First-principles data

Formula, Method, Vertical offset of Co above the highest atoms of the clean substrate [Å], Distance of Co from the ideal lattice position [Å], Closest cobalt–ruthenium contact distance [Å], Bader net atomic charge Q(Co) [e], Change in the slab's magnetic moment [μB], Largest shift in a host atom's position [Å]
Ru(10-11) with one top-layer Ru atom replaced by Co, rev-vdW-DF2, -0.09, 0.09, 2.47, 0.08, 1.0, 0.04